We ran r2SCAN-D4//PBE0-D3(BJ) on the gas-phase reaction Ta(iPr)F4 → TaF4 + iPr and found that its BDE at 298 K is 244.1 kJ/mol.

When a P_Si center in β-Si3N4 (spin-1/2 center with charge -2 and roughly C1 symmetry) is calculated with r2SCAN on HSE06 geometries (remark: this charge is never the stable one), the total nitrogen spin population is 0.32 electrons, the total phosphorus spin population is 0.56 electrons and the total silicon spin population is 0.11 electrons.

When the aqueous reaction H3PO4 + Al(OH)2(OAlF(OH)(H2O))(H2O) → P(O)(OH)2(OAlF(OH)(H2O)) + Al(OH)3(H2O) (undissociated molecules at 1 mol/L in pure water, no explicit solvent) is calculated with r2SCAN-D4/SMD//B3LYP-D4 (remark: checked against only a few measurements), the reaction Gibbs energy Δ_rG at 25 °C is 4.8 kJ/mol.

When the reaction Si-CH3 + H2O → Si-OH + CH4 of one molecule with one Si-CH3 bond in porous organosilica glass (SiCOH) with Me/Si = 2/3 (simulation cell: Si27C18O45H54) (initial state with the molecule beside one typical 1.84 Å bond, which joins the target Si (neighbors: 3 O, 1 C) to the leaving C (neighbors: 3 H, 1 Si, angles to this bond 111°, 111° and 111°)) is calculated with r2SCAN+rVV10 (remark: the glass is a bond-switching model), the net atomic charge on the attacked Si (Bader) is 3.14 e, the net atomic charge of the leaving C from Bader analysis is -0.81 e, the Bader charge q of the O from the incoming molecule is -1.26 e and the Bader charge on the transferred H atom is 0.64 e.